Relaxed structures from a DFT study of an As vacancy near the interface of HfO2 on In-terminated InAs(001)

They can include metastable forms and reference structures, such as a clean host or a free molecule. Learned potentials proposed many of the starting structures, and made any amorphous part.

A periodic cell (As39H2Hf42In48O95, charge -1), relaxed in r2SCAN:
226
Lattice="12.2171 0 0 0 12.2171 0 -0.5656 0.4822 28.2393" pbc="T T T"
O 0.889 0.744 0.046
In 5.892 3.25 0.213
In 12.04 2.761 0.251
In 8.608 6.885 0.411
In 9.284 11.896 0.448
In 2.855 0.099 0.747
In 2.775 6.493 0.744
As 10.671 7.947 1.603
As 1.224 4.611 1.717
As 7.38 4.875 1.707
As 7.363 10.764 1.788
As 10.378 1.597 1.851
As 4.57 1.658 1.934
As 4.548 7.992 1.856
As 1.305 10.659 2.028
In 11.912 6.204 3.207
In 2.898 3.211 3.273
In 8.854 3.262 3.275
In 9.031 9.254 3.26
In 5.976 0.077 3.442
In 11.998 0.095 3.374
In 5.907 6.293 3.382
In 2.899 9.223 3.494
As 1.368 1.652 4.815
As 10.458 4.689 4.814
As 1.285 7.631 4.842
As 7.468 1.674 4.898
As 4.362 4.732 4.87
As 7.508 7.772 4.862
As 10.459 10.792 4.89
As 4.439 10.779 4.953
In 12.031 3.161 6.33
In 5.876 3.16 6.401
In 2.821 6.2 6.438
In 8.979 6.21 6.395
In 5.973 9.247 6.448
In 12.023 9.223 6.367
In 2.847 12.311 6.378
In 8.96 12.32 6.435
As 4.376 1.569 7.916
As 10.553 1.61 7.894
As 1.275 4.68 7.941
As 7.411 4.711 7.897
As 4.387 7.734 7.926
As 10.512 7.714 7.935
As 1.386 10.711 7.902
As 7.49 10.755 7.995
In 8.997 3.178 9.341
In 2.82 3.102 9.384
In -0.172 12.218 9.394
In -0.181 6.247 9.527
In 5.906 6.229 9.478
In 8.98 9.162 9.54
In 2.929 9.255 9.541
In 5.839 12.195 9.483
As 7.463 1.601 10.775
As 1.279 1.58 10.912
As 4.301 4.666 10.868
As 10.413 4.731 10.958
As 10.673 10.613 11
As 1.402 7.721 11.112
As 7.35 7.758 11.095
As 4.509 10.609 11.173
In 6.035 3.248 12.247
In 8.965 12.187 12.181
In 11.882 3.09 12.375
In 2.903 12.306 12.359
In 2.805 6.061 12.634
In 8.857 6.187 12.575
In -0.037 9.206 12.793
In 5.911 8.979 13.124
As 4.482 1.711 13.671
As 10.136 1.677 13.746
As 1.134 4.46 14.03
As 7.726 10.801 13.96
As 7.176 4.757 14.091
As 10.477 7.637 14.188
As 1.481 11.064 14.204
In 4.926 6.306 14.486
In 6.039 12.418 15.082
In 11.76 0.477 15.342
In 3.096 3.221 15.274
In 8.444 2.808 15.499
In 11.466 5.54 15.493
In 9.358 9.507 15.701
O 3.892 5.053 15.992
O 10.003 4.163 16.144
O 11.052 10.833 16.05
In 3.109 10.207 16.157
O 5.138 10.918 16.226
O 6.686 1.749 16.441
O 2.752 1.727 16.63
O -0.147 2.051 16.784
H 8.26 9.339 17.028
O 9.417 1.722 17.18
O 1.535 9.346 17.337
O 10.913 8.391 17.596
O 11.768 5.393 17.674
O 8.448 6.576 17.677
Hf 10.687 3.258 17.831
O 5.559 6.507 17.814
O 4.083 9.182 17.781
Hf -0.318 10.159 17.76
Hf 1.455 1.758 18.033
Hf 3.957 5.403 17.994
O 4.723 3.453 18.246
Hf 5.698 10.413 18.199
Hf 5.828 1.877 18.263
O 0.787 12 18.283
O 2.281 3.953 18.532
Hf 10.236 6.759 18.508
O 7.526 11.442 18.523
O 4.899 12.338 18.483
O 10.114 10.953 18.638
O 2.307 6.596 18.677
Hf 9.065 0.548 18.8
Hf 7.069 6.846 19.001
Hf 2.557 8.72 19.095
O 6.894 8.938 19.062
O 0.098 3.133 19.204
O 9.742 4.628 19.167
O 7.545 2.076 19.258
Hf 0.79 5.205 19.396
O 10.019 2.162 19.646
O 2.586 1.332 19.681
O 0.454 9.664 19.691
Hf 8.638 10.005 19.739
O 2.887 10.649 19.75
O 9.052 7.848 19.879
O 4.35 5.171 20.05
O 11.777 6.9 19.973
O 7.221 5.104 20.094
Hf 3.483 3.32 20.194
O 4.297 8.003 20.188
O 5.325 10.526 20.237
Hf 8.456 3.544 20.327
O 5.042 1.968 20.391
Hf 1.214 11.557 20.401
Hf 4.219 12.199 20.448
O 11.713 12.567 20.575
O 8.976 11.897 20.761
O 2.123 4.957 20.977
Hf 11.525 2.429 21.105
O 1.831 7.905 21.122
Hf -0.067 8.451 21.268
O 10.219 9.592 21.261
O -0.304 4.581 21.397
Hf 3.459 6.554 21.4
O 6.867 7.349 21.476
Hf 5.608 8.958 21.48
O 7.665 9.812 21.704
O 1.203 2.564 21.838
O 2.64 12.217 21.83
O 5.797 12.414 21.882
O 6.964 3.327 22.038
O 9.711 3.277 21.997
O 8.872 5.898 22.045
Hf 8.867 7.999 22.015
Hf 10.563 11.558 22.088
O 0.399 10.504 22.175
O 3.71 2.96 22.253
Hf 6.894 5.349 22.324
O 4.987 5.644 22.509
Hf 5.49 2.021 22.587
O 11.177 1.213 22.712
O 10.848 7.483 22.651
Hf 10.554 5.138 22.809
O 4.239 8.094 22.772
Hf 1.404 4.512 22.873
Hf 7.145 11.462 23.137
Hf 2.31 1.503 23.217
O 5.567 10.169 23.212
O 2.722 5.929 23.303
O 9.027 12.302 23.43
O 0.079 5.682 23.839
Hf 9.838 1.987 23.989
O 8.597 8.091 23.98
O 10.838 10.668 24.049
O 4.077 1.11 24.092
O 6.679 1.103 24.079
O 11.095 3.554 24.131
O 1.011 0.462 24.347
O 1.879 3.212 24.316
O 6.85 5.388 24.343
Hf 4.52 6.188 24.419
Hf 0.724 10.627 24.359
Hf 4.266 9.3 24.543
O 9.821 5.773 24.682
O 0.378 8.622 24.692
O 2.746 10.624 24.705
Hf 10.587 7.859 24.804
O 8.376 3.061 24.878
O 7.748 10.569 24.942
O 5.758 7.859 25.058
O 3.186 7.697 25.244
O 4.124 4.583 25.414
O 10.634 0.987 25.536
Hf 9.6 11.241 25.645
Hf 11.577 4.842 25.721
Hf 7.472 8.622 25.718
Hf 6.998 1.855 25.937
Hf 8.245 4.907 25.878
O 9.703 9.17 26.038
O 5.054 10.473 26.044
Hf 3.911 12.289 25.988
Hf 1.35 7.4 26.09
O 1.365 5.369 26.191
Hf 0.342 1.024 26.296
Hf 2.533 3.698 26.287
O 11.523 6.855 26.254
O 0.229 11.135 26.32
O 2.426 1.474 26.486
O 8.208 0.518 26.641
O 0.261 3.148 26.571
O 8.09 6.79 26.607
O 5.274 1.299 26.693
O 6.899 3.671 26.956
O 10.021 4.367 26.964
H 2.908 6.74 27.382
O 1.026 8.462 27.74
O 6.925 8.923 27.661
O 10.084 11.202 27.66
O 3.497 11.505 27.841
O 3.376 4.087 27.986
In -0.41 10.022 28.155
In 5.167 10.115 28.208

A periodic cell (As39H2Hf42In48O95, net moment 1 μB), relaxed in r2SCAN:
226
Lattice="12.2171 0 0 0 12.2171 0 -0.5656 0.4822 28.2393" pbc="T T T"
O 0.881 0.739 0.047
In 12.038 2.76 0.248
In 5.895 3.257 0.212
In 8.617 6.881 0.408
In 9.289 11.9 0.447
In 2.86 0.106 0.735
In 2.769 6.51 0.753
As 10.672 7.952 1.604
As 1.22 4.62 1.712
As 7.383 4.885 1.707
As 7.362 10.775 1.785
As 10.376 1.607 1.85
As 4.572 1.664 1.928
As 4.543 8.013 1.858
As 1.311 10.674 2.028
In 11.913 6.213 3.202
In 9.034 9.272 3.246
In 2.902 3.226 3.254
In 8.865 3.282 3.271
In 5.983 0.095 3.434
In 12.009 0.119 3.364
In 5.911 6.32 3.367
In 2.906 9.253 3.499
As 1.369 1.686 4.809
As 10.463 4.709 4.822
As 4.359 4.763 4.843
As 1.286 7.653 4.83
As 7.471 1.698 4.891
As 7.511 7.799 4.855
As 10.458 10.82 4.87
As 4.439 10.819 4.963
In 12.048 3.194 6.338
In 12.026 9.259 6.331
In 8.981 0.141 6.415
In 2.853 0.15 6.376
In 5.891 3.218 6.361
In 2.809 6.21 6.416
In 8.976 6.237 6.384
In 5.985 9.285 6.431
As 4.354 1.693 7.894
As 10.554 1.652 7.894
As 7.417 4.74 7.897
As 10.542 7.73 7.906
As 4.388 7.753 7.886
As 1.363 10.768 7.87
As 1.287 4.713 7.966
As 7.505 10.797 7.979
In 9.012 3.221 9.35
In 5.851 6.222 9.441
In 2.85 9.224 9.44
In -0.173 12.267 9.391
In 5.893 12.365 9.367
In 2.848 3.202 9.465
In -0.172 6.284 9.545
In 9.053 9.215 9.477
As 7.477 1.671 10.805
As 1.285 1.626 10.915
As 4.388 10.798 10.932
As 4.321 4.765 10.999
As 10.407 4.778 10.979
As 7.461 7.676 10.998
As 10.667 10.668 10.999
As 1.428 7.745 11.115
In 8.98 12.252 12.207
In 6.062 3.307 12.312
In 6.271 9.59 12.305
In 11.933 3.171 12.38
In 2.868 12.371 12.41
In 8.859 6.146 12.692
In -0.023 9.246 12.745
In 2.986 6.316 12.814
As 4.513 1.71 13.677
As 10.216 1.7 13.754
As 1.234 4.555 14.007
As 7.785 10.785 14.01
As 7.182 4.744 14.214
As 10.564 7.6 14.166
As 1.506 11.017 14.21
In 6.018 12.377 15.088
In 5.181 6.531 15.219
In 11.785 0.427 15.343
In 3.088 3.193 15.26
In 8.482 2.785 15.492
In 11.549 5.51 15.514
In 9.506 9.261 15.871
O 10.064 4.146 16.133
O 3.835 4.989 16.054
In 3.136 10.05 16.12
O 11.079 10.782 16.053
O 5.136 10.856 16.215
O 6.681 1.685 16.447
O 2.729 1.71 16.621
O -0.154 2 16.798
H 8.132 9.401 16.901
O 9.406 1.713 17.181
O 1.534 9.29 17.35
O 8.435 6.577 17.647
O 10.851 8.384 17.564
O 11.783 5.388 17.692
O 5.551 6.436 17.689
Hf 10.693 3.232 17.827
O 4.09 9.123 17.799
Hf -0.282 10.173 17.783
Hf 1.455 1.734 18.039
Hf 3.905 5.33 18.042
Hf 5.695 10.384 18.189
Hf 5.826 1.834 18.265
O 4.702 3.395 18.271
O 0.783 11.961 18.282
Hf 10.223 6.722 18.52
O 7.518 11.421 18.533
O 4.89 12.3 18.486
O 2.27 3.916 18.56
O 10.102 10.919 18.624
O 2.297 6.557 18.706
Hf 9.058 0.527 18.803
Hf 7.044 6.821 18.959
O 6.904 8.904 19.016
O 9.737 4.618 19.149
Hf 2.557 8.684 19.114
O 0.091 3.107 19.205
O 7.539 2.054 19.265
Hf 0.77 5.177 19.432
O 10.012 2.146 19.647
O 2.579 1.287 19.688
O 0.448 9.638 19.701
Hf 8.63 9.983 19.745
O 2.883 10.609 19.766
O 9.03 7.811 19.872
O 11.759 6.892 19.972
O 4.356 5.125 20.064
O 7.221 5.1 20.065
Hf 3.47 3.262 20.227
O 4.314 7.948 20.185
O 5.329 10.479 20.233
Hf 8.449 3.53 20.323
O 5.034 1.921 20.408
Hf 1.22 11.533 20.428
Hf 4.226 12.152 20.457
O 11.717 12.543 20.568
O 8.984 11.875 20.753
O 2.127 4.929 20.993
Hf 11.524 2.4 21.106
O 1.83 7.879 21.125
Hf -0.07 8.432 21.285
O 10.215 9.562 21.254
O -0.304 4.562 21.388
Hf 3.456 6.522 21.413
O 6.862 7.327 21.488
Hf 5.603 8.926 21.497
O 7.662 9.788 21.7
O 1.214 2.54 21.83
O 2.648 12.187 21.843
O 5.798 12.375 21.89
O 6.96 3.311 22.02
O 9.711 3.256 21.991
O 8.868 5.868 22.034
Hf 8.861 7.971 22.015
Hf 10.561 11.534 22.091
O 0.398 10.483 22.179
O 3.719 2.938 22.272
Hf 6.89 5.329 22.328
O 4.984 5.626 22.518
Hf 5.498 1.988 22.588
O 11.179 1.187 22.71
O 10.842 7.458 22.65
Hf 10.55 5.116 22.808
O 4.221 8.076 22.776
Hf 1.402 4.489 22.885
Hf 2.313 1.481 23.227
O 5.571 10.136 23.224
Hf 7.145 11.435 23.152
O 2.719 5.903 23.316
O 9.027 12.28 23.421
O 0.075 5.663 23.834
Hf 9.835 1.966 23.987
O 8.594 8.074 23.978
O 10.835 10.646 24.049
O 4.08 1.081 24.094
O 6.687 1.084 24.079
O 11.099 3.531 24.124
O 1.879 3.186 24.322
O 6.853 5.368 24.341
O 1.012 0.444 24.352
Hf 4.518 6.165 24.43
Hf 0.72 10.61 24.374
Hf 4.26 9.277 24.553
O 9.82 5.753 24.678
O 0.375 8.602 24.69
O 2.741 10.602 24.715
Hf 10.583 7.843 24.807
O 8.378 3.046 24.876
O 7.749 10.553 24.953
O 5.754 7.835 25.062
O 3.184 7.673 25.253
O 4.13 4.558 25.422
O 10.632 0.97 25.533
Hf 11.578 4.826 25.717
Hf 7.468 8.604 25.72
Hf 9.602 11.223 25.654
Hf 6.997 1.842 25.94
Hf 8.248 4.891 25.88
O 9.702 9.152 26.042
O 5.053 10.454 26.047
Hf 3.912 12.27 25.992
Hf 1.346 7.386 26.095
O 1.367 5.355 26.185
Hf 0.338 1.014 26.298
Hf 2.533 3.684 26.294
O 11.521 6.837 26.254
O 0.22 11.122 26.325
O 2.425 1.457 26.496
O 8.211 0.507 26.64
O 0.262 3.137 26.57
O 8.093 6.776 26.606
O 5.276 1.279 26.691
O 6.902 3.657 26.959
O 10.023 4.352 26.961
H 2.9 6.726 27.395
O 1.02 8.458 27.742
O 6.926 8.912 27.663
O 10.082 11.191 27.667
O 3.499 11.493 27.847
O 3.373 4.08 27.992
In -0.41 10.017 28.167
In 5.174 10.111 28.21

A periodic cell (As39H2Hf42In48O95, net moment 1 μB), relaxed in r2SCAN:
226
Lattice="12.2171 0 0 0 12.2171 0 -0.5656 0.4822 28.2393" pbc="T T T"
O 0.886 0.744 0.054
In 5.899 3.254 0.216
In 12.039 2.761 0.252
In 8.617 6.883 0.415
In 9.292 11.896 0.454
In 2.862 0.106 0.74
In 2.778 6.502 0.753
As 10.677 7.948 1.611
As 1.227 4.614 1.72
As 7.388 4.878 1.714
As 7.368 10.765 1.795
As 10.382 1.601 1.859
As 4.577 1.661 1.936
As 4.551 8.002 1.868
As 1.316 10.669 2.033
In 11.917 6.205 3.207
In 2.904 3.216 3.266
In 8.863 3.269 3.279
In 9.039 9.261 3.259
In 5.983 0.083 3.442
In 12.009 0.106 3.374
In 5.915 6.304 3.38
In 2.907 9.24 3.502
As 1.375 1.666 4.82
As 10.466 4.696 4.827
As 1.29 7.64 4.841
As 7.473 1.683 4.902
As 4.367 4.742 4.863
As 7.517 7.78 4.867
As 10.466 10.802 4.888
As 4.443 10.799 4.969
In 12.043 3.173 6.338
In 2.853 0.121 6.387
In 8.975 0.119 6.427
In 5.886 3.183 6.387
In 2.822 6.203 6.425
In 8.985 6.219 6.398
In 12.031 9.236 6.354
In 5.987 9.264 6.442
As 4.371 1.626 7.923
As 10.561 1.623 7.9
As 7.42 4.715 7.906
As 4.393 7.74 7.911
As 10.531 7.723 7.934
As 1.379 10.734 7.898
As 1.287 4.698 7.957
As 7.503 10.773 7.994
In 9.013 3.189 9.35
In 2.822 3.141 9.425
In -0.171 12.235 9.401
In 5.871 12.265 9.439
In 5.894 6.232 9.454
In -0.173 6.26 9.537
In 2.912 9.249 9.493
In 9.021 9.198 9.518
As 7.481 1.621 10.796
As 1.284 1.593 10.925
As 4.337 4.694 10.928
As 10.422 4.746 10.972
As 7.417 7.712 11.044
As 10.681 10.633 11.017
As 1.404 7.761 11.123
As 4.462 10.69 11.076
In 8.954 12.183 12.206
In 6.069 3.254 12.292
In 11.9 3.111 12.384
In 2.889 12.33 12.392
In 2.8 6.096 12.624
In 8.878 6.173 12.618
In -0.03 9.242 12.815
In 6.02 9.202 12.771
As 4.515 1.692 13.682
As 10.154 1.678 13.747
As 1.185 4.467 14.05
As 7.773 10.757 14.017
As 7.215 4.744 14.145
As 10.52 7.612 14.191
As 1.485 11.073 14.231
In 4.982 6.271 14.62
In 6.054 12.382 15.095
In 3.11 3.164 15.292
In 11.743 0.465 15.366
In 8.47 2.777 15.521
In 11.5 5.524 15.515
In 9.438 9.361 15.834
O 3.885 5.004 15.994
O 10.03 4.147 16.145
O 11.061 10.809 16.062
In 3.098 10.214 16.192
O 5.133 10.893 16.227
O 6.701 1.718 16.443
O 2.754 1.677 16.641
O -0.134 2.047 16.787
H 8.162 9.351 16.998
O 9.438 1.701 17.186
O 1.528 9.323 17.351
O 10.868 8.394 17.567
O 11.777 5.388 17.683
O 8.446 6.577 17.67
Hf 10.697 3.248 17.843
O 5.558 6.487 17.772
O 4.08 9.171 17.793
Hf -0.303 10.17 17.785
Hf 1.458 1.741 18.047
Hf 3.954 5.382 18.006
O 4.724 3.431 18.239
Hf 5.701 10.398 18.206
Hf 5.835 1.859 18.27
O 0.78 11.983 18.285
O 2.284 3.936 18.534
Hf 10.23 6.744 18.52
O 7.526 11.433 18.537
O 4.899 12.322 18.485
O 10.108 10.932 18.642
O 2.311 6.58 18.681
Hf 9.068 0.536 18.816
Hf 7.058 6.833 18.989
Hf 2.559 8.703 19.111
O 6.893 8.923 19.068
O 0.103 3.121 19.211
O 9.746 4.628 19.163
O 7.553 2.07 19.258
Hf 0.794 5.193 19.411
O 2.59 1.321 19.692
O 10.022 2.159 19.651
O 0.451 9.649 19.704
Hf 8.633 9.994 19.758
O 2.881 10.64 19.753
O 9.05 7.835 19.882
O 4.359 5.157 20.042
O 11.778 6.899 19.969
O 7.224 5.1 20.086
Hf 3.489 3.3 20.2
O 4.303 7.985 20.19
O 5.322 10.51 20.241
Hf 8.458 3.54 20.332
O 5.052 1.952 20.388
Hf 1.215 11.537 20.435
Hf 4.221 12.185 20.454
O 11.718 12.556 20.576
O 8.983 11.889 20.767
O 2.135 4.938 20.982
Hf 11.529 2.416 21.115
O 1.834 7.889 21.126
Hf -0.066 8.436 21.284
O 10.22 9.577 21.27
O -0.298 4.576 21.396
Hf 3.466 6.539 21.407
O 6.868 7.337 21.488
Hf 5.611 8.945 21.49
O 7.666 9.802 21.711
O 1.206 2.551 21.848
O 2.645 12.201 21.841
O 5.798 12.402 21.889
O 6.97 3.318 22.034
O 9.718 3.268 21.999
O 8.876 5.882 22.043
Hf 8.867 7.983 22.024
Hf 10.563 11.546 22.102
O 0.403 10.491 22.185
O 3.717 2.941 22.253
Hf 6.897 5.339 22.333
O 4.988 5.624 22.512
Hf 5.499 2.008 22.593
O 11.179 1.199 22.717
O 10.849 7.467 22.656
Hf 10.559 5.127 22.814
O 4.241 8.079 22.777
Hf 1.409 4.5 22.88
Hf 2.316 1.494 23.229
O 5.567 10.156 23.218
Hf 7.144 11.451 23.154
O 2.725 5.918 23.307
O 9.028 12.29 23.436
O 0.084 5.67 23.843
Hf 9.84 1.977 23.997
O 8.599 8.082 23.986
O 4.083 1.1 24.1
O 6.684 1.095 24.086
O 11.101 3.542 24.134
O 10.841 10.658 24.058
O 1.888 3.203 24.323
O 6.854 5.38 24.347
O 1.015 0.455 24.356
Hf 4.524 6.177 24.424
Hf 0.728 10.619 24.378
Hf 4.268 9.288 24.552
O 9.826 5.763 24.686
O 0.379 8.612 24.698
O 2.749 10.614 24.714
Hf 10.589 7.851 24.814
O 8.379 3.053 24.883
O 7.748 10.56 24.953
O 5.759 7.848 25.064
O 3.188 7.685 25.249
O 4.13 4.574 25.422
O 10.636 0.978 25.543
Hf 11.583 4.835 25.725
Hf 7.473 8.612 25.726
Hf 9.601 11.231 25.655
Hf 7.001 1.849 25.946
Hf 8.251 4.899 25.884
O 9.704 9.161 26.047
O 5.057 10.463 26.05
Hf 3.916 12.28 25.995
Hf 1.353 7.394 26.098
O 1.371 5.363 26.196
Hf 0.344 1.02 26.304
Hf 2.538 3.693 26.296
O 11.526 6.846 26.26
O 0.235 11.129 26.332
O 2.429 1.464 26.5
O 8.212 0.511 26.649
O 0.268 3.143 26.575
O 8.095 6.782 26.613
O 5.279 1.29 26.699
O 6.905 3.664 26.965
O 10.028 4.358 26.969
H 2.914 6.737 27.395
O 1.028 8.46 27.748
O 6.928 8.916 27.669
O 10.088 11.196 27.669
O 3.504 11.498 27.85
O 3.38 4.083 27.995
In -0.403 10.02 28.167
In 5.174 10.113 28.214

A periodic cell (As39H2Hf42In48O95, charge +1), relaxed in r2SCAN:
226
Lattice="12.2171 0 0 0 12.2171 0 -0.5656 0.4822 28.2393" pbc="T T T"
O 0.876 0.743 0.05
In 5.891 3.273 0.22
In 12.044 2.762 0.256
In 8.621 6.893 0.402
In 9.292 11.907 0.448
In 2.861 0.116 0.732
In 2.774 6.521 0.753
As 10.674 7.962 1.608
As 1.225 4.629 1.716
As 7.391 4.899 1.709
As 7.365 10.782 1.788
As 10.377 1.616 1.856
As 4.574 1.673 1.93
As 4.548 8.026 1.864
As 1.316 10.689 2.036
In 11.921 6.226 3.202
In 9.043 9.289 3.249
In 2.909 3.237 3.256
In 8.874 3.301 3.274
In 5.994 0.111 3.434
In 12.018 0.138 3.37
In 5.929 6.342 3.369
In 2.919 9.274 3.503
As 1.379 1.703 4.823
As 10.474 4.728 4.832
As 4.369 4.785 4.838
As 1.296 7.672 4.83
As 7.478 1.719 4.894
As 7.531 7.815 4.87
As 10.469 10.836 4.877
As 4.451 10.843 4.974
In 12.061 3.218 6.346
In 12.045 9.282 6.33
In 2.867 0.174 6.39
In 8.995 0.167 6.411
In 5.903 3.251 6.353
In 2.823 6.232 6.408
In 9.007 6.264 6.402
In 6.006 9.314 6.432
As 4.363 1.742 7.901
As 10.568 1.673 7.9
As 7.429 4.764 7.903
As 4.405 7.773 7.883
As 10.59 7.751 7.934
As 1.379 10.781 7.886
As 1.304 4.747 7.977
As 7.525 10.827 7.987
In 9.026 3.245 9.344
In 5.913 0.199 9.351
In 5.875 6.261 9.435
In 2.88 9.237 9.441
In -0.16 12.288 9.393
In 2.849 3.235 9.477
In 9.088 9.249 9.47
In -0.117 6.313 9.585
As 7.502 1.695 10.813
As 1.285 1.657 10.921
As 4.39 10.852 10.901
As 4.353 4.798 11.014
As 10.412 4.817 10.976
As 7.476 7.723 10.987
As 10.702 10.682 11.015
As 1.5 7.778 11.197
In 6.303 9.684 12.223
In 9 12.264 12.208
In 6.078 3.32 12.316
In 11.928 3.208 12.368
In 2.869 12.394 12.4
In 8.895 6.223 12.671
In 3.019 6.265 12.848
In 0.002 9.283 12.789
As 4.535 1.706 13.666
As 10.21 1.734 13.748
As 1.243 4.549 14.033
As 7.793 10.785 14.001
As 7.26 4.743 14.2
As 10.592 7.613 14.185
As 1.494 11.087 14.227
In 6.031 12.377 15.086
In 5.145 6.177 15.164
In 3.02 3.063 15.256
In 11.745 0.45 15.36
In 8.486 2.754 15.526
In 11.54 5.508 15.535
In 9.504 9.258 15.883
O 10.054 4.138 16.141
O 3.773 4.84 16.069
O 11.068 10.792 16.059
In 3.068 10.213 16.2
O 5.115 10.873 16.204
O 6.688 1.696 16.444
O 2.713 1.596 16.633
O -0.144 2.027 16.791
H 8.105 9.415 16.875
O 9.428 1.686 17.187
O 1.504 9.307 17.352
O 5.521 6.402 17.51
O 8.42 6.573 17.599
O 10.828 8.382 17.567
O 11.772 5.381 17.697
Hf 10.69 3.23 17.842
O 4.058 9.151 17.781
Hf -0.315 10.173 17.799
Hf 3.853 5.317 18.041
Hf 1.438 1.706 18.056
Hf 5.68 10.385 18.184
Hf 5.818 1.831 18.272
O 4.685 3.381 18.28
O 0.763 11.959 18.294
O 2.254 3.914 18.546
Hf 10.196 6.715 18.53
O 7.501 11.421 18.538
O 4.872 12.3 18.482
O 10.077 10.912 18.631
O 2.269 6.558 18.684
Hf 9.045 0.526 18.828
Hf 6.998 6.803 18.862
O 6.877 8.883 18.978
O 9.728 4.631 19.143
Hf 2.536 8.683 19.11
O 0.082 3.099 19.215
O 7.535 2.069 19.258
Hf 0.75 5.168 19.442
O 2.584 1.311 19.697
O 9.995 2.159 19.651
O 0.431 9.626 19.707
Hf 8.601 9.97 19.745
O 2.859 10.615 19.757
O 8.985 7.797 19.853
O 4.347 5.148 20.021
O 7.2 5.125 20.009
O 11.735 6.887 19.969
Hf 3.47 3.251 20.216
O 4.301 7.941 20.161
O 5.313 10.473 20.221
Hf 8.431 3.556 20.322
O 5.04 1.913 20.402
Hf 1.195 11.508 20.46
Hf 4.21 12.148 20.457
O 11.7 12.535 20.568
O 8.967 11.87 20.759
O 2.129 4.913 20.983
Hf 11.507 2.391 21.118
O 1.814 7.868 21.111
O 10.194 9.544 21.244
Hf -0.09 8.419 21.293
O -0.313 4.562 21.383
Hf 3.442 6.522 21.406
O 6.839 7.327 21.533
Hf 5.585 8.919 21.495
O 7.641 9.783 21.683
O 1.19 2.532 21.845
O 2.63 12.178 21.842
O 5.777 12.367 21.892
O 6.944 3.323 21.996
O 9.699 3.254 21.989
O 8.854 5.845 22.002
Hf 8.839 7.955 22.008
Hf 10.538 11.522 22.101
O 0.376 10.467 22.183
O 3.709 2.924 22.257
Hf 6.87 5.337 22.341
O 4.957 5.604 22.506
Hf 5.491 1.986 22.585
O 10.822 7.443 22.647
O 11.155 1.172 22.711
Hf 10.534 5.107 22.808
O 4.199 8.071 22.761
Hf 1.39 4.482 22.882
Hf 2.302 1.477 23.234
O 5.555 10.126 23.217
Hf 7.126 11.43 23.157
O 2.698 5.905 23.306
O 9.01 12.267 23.427
O 0.062 5.652 23.833
Hf 9.819 1.959 23.995
O 8.578 8.069 23.969
O 4.072 1.078 24.09
O 6.679 1.084 24.073
O 11.085 3.521 24.123
O 10.819 10.636 24.055
O 1.875 3.186 24.321
O 6.833 5.368 24.338
O 0.995 0.441 24.351
Hf 4.495 6.16 24.423
Hf 0.705 10.606 24.39
Hf 4.242 9.272 24.55
O 9.803 5.749 24.67
O 0.357 8.596 24.689
O 2.727 10.601 24.71
Hf 10.565 7.84 24.806
O 8.361 3.045 24.873
O 7.725 10.547 24.953
O 5.733 7.828 25.055
O 3.162 7.67 25.243
O 4.114 4.557 25.418
O 10.619 0.961 25.536
Hf 11.565 4.823 25.715
Hf 7.448 8.596 25.714
Hf 9.58 11.215 25.657
Hf 6.983 1.839 25.942
Hf 8.241 4.885 25.887
O 9.677 9.146 26.04
O 5.036 10.446 26.043
Hf 3.898 12.264 25.991
Hf 1.329 7.384 26.099
O 1.353 5.353 26.19
Hf 0.325 1.014 26.302
Hf 2.521 3.683 26.297
O 11.504 6.833 26.251
O 0.22 11.119 26.333
O 2.413 1.455 26.494
O 8.199 0.503 26.641
O 0.249 3.136 26.57
O 8.079 6.773 26.603
O 5.265 1.27 26.685
O 6.891 3.653 26.963
O 10.007 4.352 26.957
H 2.899 6.733 27.393
O 1.009 8.457 27.746
O 6.916 8.914 27.658
O 10.076 11.188 27.666
O 3.496 11.495 27.85
O 3.369 4.08 27.991
In -0.411 10.024 28.18
In 5.172 10.117 28.21
